DFT results

SiH3 adsorbed on bare α-Al2O3(0001), coverage 0.73 per nm², intact
functional: r2SCAN+rVV10
remark: at best metastable, as a reacted form is lower in r2SCAN+rVV10
d$_{min}$(Si_ads-O_surf): 1.69 Å
largest adsorption-induced change in Si-H bond length: 0.021 Å